Simulation summary

According to r2SCAN+U, monoclinic ZnCoF5 (C2/c, #15) (remark: elastically unstable) has a density ρ of 4.29 g/cm³.